Calculated properties

With PBEsol, we obtain for CaZnPb (space group P63mc) (at 0.5 GPa) a computed band gap of 0.0 eV.
With LDA, we obtain for AuSr₂N (space group #166) (remark: doubtful: it includes the strain energy of another functional's geometry) a formation energy of -0.7 eV per atom.